First-principles data

1. zinc-blende GaAs, Ru_Ga defect, in the growth that favours it most, with chemical potentials relative to the elements of -0.43 eV for Ru and -0.45 eV for Ga: r2SCAN with HSE06 band edges (remark: not converged with the cell's size; not checked against measurements) defect formation energy of the -1 charge state for E_F at the valence band edge 3.50 eV
2. ordered inverse spinel Zn2SnO4 (P4_122, no. 91), Pb_Zn defect, on the 4c site with 4 O neighbours at a mean 1.99 Å, in the growth that favours it most, with chemical potentials relative to the elements of -1.48 eV for Pb and -2.18 eV for Zn: r2SCAN with HSE06 band edges (remark: not checked against measurements) defect formation energy of the +2 charge state for E_F at the valence band edge -2.25 eV, defect formation energy of the +1 charge state for E_F at the valence band edge -0.75 eV, defect formation energy of the 0 charge state for E_F at the valence band edge 1.20 eV, energy of defect formation with the Fermi level at the gap centre 0.89 eV
3. diamond (C), F_i defect, with the pure elements as reservoirs: HSE06 (remark: a lower state may be missing; not converged with the cell's size; not checked against measurements) defect formation energy of the -1 charge state for E_F at the valence band edge 16.46 eV
4. monoclinic ZrO2 (P21/c), Pd on Zr's site, in the growth that favours it most, with chemical potentials relative to the elements of -0.08 eV for Pd and -9.04 eV for Zr: r2SCAN with HSE06 band edges (remark: not checked against measurements) defect formation energy of the 0 charge state for E_F at the valence band edge 1.99 eV, defect formation energy of the -1 charge state for E_F at the valence band edge 4.47 eV, defect formation energy of the -2 charge state for E_F at the valence band edge 6.98 eV, defect formation energy of the -3 charge state for E_F at the valence band edge 11.21 eV, energy of defect formation with the Fermi level at the gap centre 1.77 eV
5. 3C-SiC, Ti_C defect, in the growth that favours it most, with chemical potentials relative to the elements of -1.56 eV for Ti and -0.54 eV for C: r2SCAN with HSE06 band edges (remark: the defect may not keep this charge in a larger cell; an unsure finite-size correction; not checked against measurements) defect formation energy of the +4 charge state for E_F at the valence band edge 4.60 eV
6. corundum-type Ga2O3, Cr_Ga defect, in the growth that favours it most, with chemical potentials relative to the elements of -1.13 eV for Cr and -0.17 eV for Ga: r2SCAN with HSE06 band edges (remark: not checked against measurements) defect formation energy of the +3 charge state for E_F at the valence band edge -3.92 eV, defect formation energy of the +2 charge state for E_F at the valence band edge -3.01 eV, defect formation energy of the +1 charge state for E_F at the valence band edge -1.78 eV, defect formation energy of the 0 charge state for E_F at the valence band edge 0.12 eV, energy of defect formation with the Fermi level at the gap centre 0.12 eV
7. rutile GeO2 (P42/mnm), As on O's site, in the growth that favours it most, with chemical potentials relative to the elements of -0.07 eV for As and -2.7 eV for O: r2SCAN with HSE06 band edges (remark: an unsure finite-size correction; not checked against measurements) defect formation energy of the +5 charge state for E_F at the valence band edge -4.91 eV, defect formation energy of the +4 charge state for E_F at the valence band edge -2.29 eV, defect formation energy of the +3 charge state for E_F at the valence band edge -1.24 eV, energy of defect formation with the Fermi level at the gap centre 4.39 eV
8. tellurantimony (Sb2Te3), O_Te defect, on the 6c site with 3 Sb neighbours at a mean 3.00 Å, in the growth that favours it most, with chemical potentials relative to the elements of -2.42 eV for O and -0.22 eV for Te: r2SCAN+rVV10 with HSE06 band edges (remark: an unsure finite-size correction; a lower state may be missing; not checked against measurements) defect formation energy of the 0 charge state for E_F at the valence band edge 1.39 eV, energy of defect formation with the Fermi level at the gap centre 1.39 eV
9. wurtzite GaN (P6_3mc, no. 186), F_i defect, in the growth that favours it most, with chemical potentials relative to the elements of -3.79 eV for F: r2SCAN with HSE06 band edges (remark: a lower state may be missing; not checked against measurements) defect formation energy of the +1 charge state for E_F at the valence band edge 4.34 eV, defect formation energy of the -1 charge state for E_F at the valence band edge 5.63 eV, energy of defect formation with the Fermi level at the gap centre 4.02 eV
10. h-BN (P63/mmc), interstitial Pt, in the growth that favours it most, with chemical potentials relative to the elements of 0 eV for Pt: r2SCAN+rVV10 with HSE06 band edges (remark: a lower state may be missing; not checked against measurements) defect formation energy of the +1 charge state for E_F at the valence band edge 2.78 eV, defect formation energy of the 0 charge state for E_F at the valence band edge 4.06 eV, defect formation energy of the -1 charge state for E_F at the valence band edge 8.72 eV, defect formation energy of the -2 charge state for E_F at the valence band edge 12.83 eV, energy of defect formation with the Fermi level at the gap centre 4.06 eV
11. CuAu-ordered Ga0.5Al0.5As (P-4m2, no. 115), Zn_Ga defect, an ordered alloy, in the growth that favours it most, with chemical potentials relative to the elements of -0.22 eV for Zn and -0.68 eV for Ga: r2SCAN with HSE06 band edges (remark: not checked against measurements) defect formation energy of the -1 charge state for E_F at the valence band edge 0.80 eV, energy of defect formation with the Fermi level at the gap centre -0.12 eV
12. WO3 (P2_1/c, no. 14), Mo_W defect, in the growth that favours it most, with chemical potentials relative to the elements of -4.98 eV for Mo and -5.96 eV for W: r2SCAN with HSE06 band edges (remark: not checked against measurements) defect formation energy of the +2 charge state for E_F at the valence band edge -1.22 eV, defect formation energy of the 0 charge state for E_F at the valence band edge 0.07 eV, energy of defect formation with the Fermi level at the gap centre 0.07 eV
13. rhombohedral Bi2Te3 (R-3m, no. 166), B_Bi defect, in the growth that favours it most, with chemical potentials relative to the elements of 0 eV for B and -0.67 eV for Bi: r2SCAN+rVV10 with HSE06 band edges (remark: not checked against measurements) defect formation energy of the 0 charge state for E_F at the valence band edge 1.67 eV, energy of defect formation with the Fermi level at the gap centre 1.67 eV
14. alpha-CaF2, Ti_i defect, in the growth that favours it most, with chemical potentials relative to the elements of 0 eV for Ti: r2SCAN with HSE06 band edges (remark: a lower state may be missing; an unsure finite-size correction; not checked against measurements) defect formation energy of the +2 charge state for E_F at the valence band edge -9.65 eV, energy of defect formation with the Fermi level at the gap centre -0.20 eV
15. tungstenite (WS2) (P6_3/mmc, no. 194), Cd_W defect, in the growth that favours it most, with chemical potentials relative to the elements of -1.57 eV for Cd and -2.74 eV for W: r2SCAN+rVV10 with HSE06 band edges (remark: the defect may not keep this charge in a larger cell; an unsure finite-size correction; not checked against measurements) defect formation energy of the -4 charge state for E_F at the valence band edge 9.95 eV
16. rock-salt MgO, K_i defect, in the growth that favours it most, with chemical potentials relative to the elements of 0 eV for K: r2SCAN with HSE06 band edges + a hydrogenic model with r2SCAN's band mass (remark: a lower state may be missing; not checked against measurements) defect formation energy of the 0 charge state for E_F at the valence band edge 12.92 eV